Computed values

ωB97M(2) with measured sublimation enthalpies predicts that the reaction Cu(P(CH3)3)Cp(g) + Al(CH3)3(g) → Cu(s) + Al(CH3)2Cp(g) + P(CH3)3(g) + 1/2 C2H4(g) + 1/2 H2(g) (remark: the same calculation in ωB97M-V missed its lab check) has a reaction enthalpy at 298 K of 0.49 eV.

CCSD(T) with measured sublimation enthalpies gives the reaction IrF6(g) + Zn(C2H5)2(g) → Ir(s) + Zn(g) + 2 C2H2(g) + 6 HF(g) a reaction enthalpy at 298 K of -2.04 eV.